Computed values

| Formula | Space group | System | Functional | Result |
|---|---|---|---|---|
| InYN2 | P-3m1, No. 164 | at a pressure of 2 GPa | DFT (PBEsol) | harmonic average of the effective mass of holes over crystal directions 0.432 m₀ |
| PtZrS4 | P2/m, No. 10 | ε_[010] = -4.5%, uniaxial | DFT (PBE) | theoretical lowest direct band-gap energy E_dir 0.680 eV |